We ran hybrid DFT (HSE06) on PrAlO₃ (Pm3̄m, #221) (remark: 4f levels left out) and found that its computed minimum direct band gap is 4.76 eV. When TlSnSeCl (Pmmn, #59) is calculated with hybrid DFT (HSE06), the computed energy gap is 1.28 eV.